Formula & System & Theory & Remark & Result \\
\hline
amorphous In-Ga-Zn oxide (In:Ga:Zn = 10:1:1) & O atom (bonded to 3 In and 1 Zn; 3.02 Å from the defect) at an O vacancy holding one H (charge +1; as H on metal; the missing O was bonded to 3 In and 1 Zn; nearest metals In at 2.2 Å, In at 2.3 Å, Zn at 2.7 Å, In at 2.7 Å and Zn at 3.6 Å) & r2SCAN & such values missed their lab check; a learned potential made the glass & ¹⁷O quadrupolar coupling constant C_Q -2.99 MHz; η (EFG) 0.86 \\
non-crystalline In–Ga–Zn oxide with [In]:[Ga]:[Zn] = 2:3:1 & O atom (bonded to 1 In and 2 Ga; 3.97 Å from the defect) at interstitial H (charge +1; as a hydroxyl; nearest metals Ga at 2.5 Å, Zn at 2.6 Å, Zn at 2.8 Å, In at 2.9 Å and In at 2.9 Å) & LAK on r²SCAN geometries & such values missed their lab check; a learned potential made the glass & ¹⁷O quadrupolar coupling constant C_Q 4.71 MHz \\
non-crystalline In–Ga–Zn oxide with [In]:[Ga]:[Zn] = 1:4:1 & O atom (bonded to 3 Ga; 3.12 Å from the defect) at an O vacancy holding two H (charge 0; as two H on metals; the missing O was bonded to 1 In, 1 Ga and 1 Zn; nearest metals Zn at 2.1 Å, Ga at 2.2 Å, In at 2.6 Å, Ga at 2.8 Å and Zn at 3.1 Å) & LAK on r²SCAN geometries & such values missed their lab check; a learned potential made the glass; the sign means little, as η is near 1 & ¹⁷O quadrupolar coupling constant C_Q 2.81 MHz \\
non-crystalline In–Ga–Zn oxide with [In]:[Ga]:[Zn] = 2:1:3 & O atom (bonded to 3 In and 1 Zn; 3.43 Å from the defect) at an O vacancy (charge +2; the missing O was bonded to 1 Ga and 2 Zn; nearest metals Zn at 2.0 Å, Ga at 2.4 Å, Zn at 2.7 Å, Zn at 2.8 Å and Ga at 3.3 Å) & HSE06 on r²SCAN geometries & such values missed their lab check; a learned potential made the glass; includes a lasting rearrangement of the glass & ¹⁷O quadrupolar coupling constant C_Q 4.58 MHz \\
amorphous In-Ga oxide (In:Ga = 1:2) & O atom (bonded to 3 Ga at 1.83 to 1.92 Å), defect-free, quenched sample 5 & HSE06 on r²SCAN geometries & such values missed their lab check; a learned potential made the glass & ¹⁷O quadrupolar coupling constant C_Q 5.09 MHz \\
gallium zinc oxide (amorphous, 1 Ga per 1 Zn) & O atom (bonded to 1 Ga and 3 Zn at 1.88 to 2.09 Å), quenched, defect-free, sample ID 6 & HSE06 on r²SCAN geometries & such values missed their lab check; a learned potential made the glass & ¹⁷O quadrupolar coupling constant C_Q -2.74 MHz \\
amorphous In-Zn oxide (In:Zn = 1:2) & O atom (bonded to 3 In and 1 Zn; 2.64 Å from the defect) at interstitial H (charge -1; as H on metal; nearest metals Zn at 1.6 Å, In at 1.8 Å, Zn at 2.4 Å, Zn at 2.9 Å and Zn at 3.1 Å) & HSE06 on r²SCAN geometries & such values missed their lab check; a learned potential made the glass; usually not the lowest form at this charge & ¹⁷O quadrupolar coupling constant C_Q 1.89 MHz \\
indium gallium oxide (amorphous, 3 In per 1 Ga) & O atom (bonded to 3 In and 1 Ga at 1.86 to 2.45 Å), quenched, defect-free, sample ID 7 & HSE06 on r²SCAN geometries & such values missed their lab check; a learned potential made the glass & ¹⁷O quadrupolar coupling constant C_Q 2.59 MHz \\